Task: estimate the ωB97M-V//ωB97X-D3(BJ) result for the gas-phase silylation Ni(CH2CHCH2)Cp + Si2Cl6 → Ni(SiCl3)Cp + SiCl3CH2CHCH2 (remark: not checked against measurements; a far lower saddle may exist).
Answer: transition-state enthalpy relative to the separated reactants at 298 K for the triplet pathway 79.1 kJ mol⁻¹

Q: What does RPBE//rev-vdW-DF2 give for *RuCl4 → *RuCl3 + *Cl on Ru(0001) predosed with boron to 23.6 atoms nm⁻² (1.02 nm² cell) (remark: the surface itself rearranges; a bond is so stretched that an adsorbate may be little more than its pieces; an adsorbed state may be short-lived; the layer has a lower arrangement that the search missed; the barrier may be far too high, as the path may not begin at the reactant's lowest pose; the layer rearranges into a higher form than its reference, and a lower one may exist; the search may have missed a lower arrangement of the layer)?
A: The activation barrier relative to the adsorbed reactant is 0.32 eV.

Q: What does binary-encounter-Bethe (BEB) theory on Hartree-Fock orbitals with an ωB97M-V threshold give for gaseous SnI4 (name: tin tetraiodide) (remark: this method missed its lab check)?
A: The maximum total electron-impact ionization cross section is 24.1 Å².

Q: What does r2SCAN meta-GGA give for interstitial H in amorphous In-Hf-Zn oxide (In:Hf:Zn = 3:1:2) (charge +1, as a hydroxyl whose O is bonded to Zn at 1.97 Å, In at 2.18 Å, In at 2.52 Å, with the next O 1.68 Å from H) (remark: a learned potential made the glass; this method's wavenumbers just missed their lab check)?
A: The ν_O-H (harmonic) is 3204 cm-1, the O–H bond distance is 0.992 angstrom and the QTAIM charge of H is 0.62 e.

Q: What does r2SCAN meta-GGA give for an O atom (bonded to 1 In, 2 Ga and 1 Zn at 1.85 to 2.29 Å) in amorphous multicomponent oxide with In, Ga and Zn cations in a mole ratio of 2:1:1 (defect-free, quenched sample 8) (remark: such values missed their lab check; a learned potential made the glass)?
A: The ¹⁷O QCC (C_Q) is -3.10 MHz and the quadrupole asymmetry parameter η is 0.80.

Q: What does r2SCAN meta-GGA give for GaN (wurtzite), Zn content 25% and Sn content 25% of cation sites (stress-free, one quasi-random Ga24Zn12Sn12N48 cell) (remark: the same calculation in HSE06 missed its lab check)?
A: The calculated Eg (counting any defect levels) is 0.36 eV.

Q: What does a collision-limit estimate on ωB97M(2)//PBE0-D3(BJ) give for the gas-phase reaction Ir(iPr-amd)3 → Ir(iPr-amd)2 + iPr-amd (iPr-amd: N,N'-diisopropylacetamidinato) (remark: not checked against measurements)?
A: The upper bound on log10(k∞/s⁻¹) at 200 °C is -12.0, the upper bound on log10(k∞/s⁻¹) at 300 °C is -5.7 and the upper bound on log10(k∞/s⁻¹) at 400 °C is -1.3.

Q: What does optB86b-vdW on r2SCAN geometries give for Bi replacing Nb (Bi_Nb) in niobium mononitride [P-6m2] (rich limits set by the pure elements or spontaneous vacancies, ignoring other compounds) (remark: not checked against measurements)?
A: The dissolution energy of Bi from bulk Bi (Nb-rich) is 6.59 eV and the dissolution energy of Bi from bulk Bi (N-rich) is 3.92 eV.

Task: estimate the harmonic transition-state theory on rev-vdW-DF2 result for the reaction HI* → H* + I* on Rh(111) precovered with 1.9 (Cp) per nm² (1.57 nm² cell) (remark: this method missed its lab check on clean surfaces' barriers; any barrier to entering the layer is left out; the saddle is mainly another motion than the bond's breaking).
Answer: log10 of the reactive sticking coefficient at 300 °C, neglecting site blocking by the layer 0.0

Task: estimate the r2SCAN meta-GGA result for a freestanding 1.47 nm (0001) film of ditantalum nitride [P-3m1] (9 atomic layers, both faces Ta-terminated and cut 1.26 Å above the next N layer).
Answer: geometry-optimised interlayer separation (layers 1 and 2 from the top) 1.234 angstrom, geometry-optimised interlayer separation (layers 2 and 3 from the top) 1.230 angstrom and geometry-optimised interlayer separation (layers 3 and 4 from the top) 2.361 angstrom

Q: What does DD-PBE0 on HSE06 geometries give for La on Hf's site next to Ta on Hf's site in HfZrO4 [Pc] (polar orthorhombic phase, Hf and Zr in alternate (001) planes, charge +1, spin 1/2, about C1 symmetry) (remark: a lower, rearranged state exists)?
A: The sum of Hf atomic spin populations is -0.02 electrons, the sum of La atomic spin populations is 0.03 electrons, the sum of O atomic spin populations is 0.99 electrons, the sum of Ta atomic spin populations is 0.00 electrons and the sum of Zr atomic spin populations is -0.01 electrons.

Q: What does r2SCAN-D4//ωB97X-D3(BJ) give for the gas-phase reaction MoCp2 + Si(NH2)(OSiH3)3 → MoH(NHSi(OSiH3)3)Cp2 (second reactant: a molecular model of an amino group on oxide; surface modeled: silicon oxynitride) (remark: not checked against measurements)?
A: The activation enthalpy at 298 K relative to the separated reactants on the singlet surface is 20.5 kJ mol⁻¹.